Simulation summary

[r²SCAN+rVV10] Mg2YNi [Cmcm], (110) surface, 11.1 Å film (remark: doubtful: it includes the strain energy of another functional's geometry): surface formation energy = 1.31 J/m^2
[LDA] (010) ZrTiTe3 surface [P21/m], t_film = 9.5 Å (remark: doubtful: it includes the strain energy of another functional's geometry): surface formation energy = 0.81 J/m^2
[HSE06] (100) BaMnP surface [P4/nmm], t_film = 5.7 Å (remark: doubtful: it includes the strain energy of another functional's geometry): surface formation energy = 0.72 J/m^2
[GGA-PBEsol] (110) TaPt surface [P4/mmm], t_film = 13.8 Å: surface formation energy = 2.89 J/m^2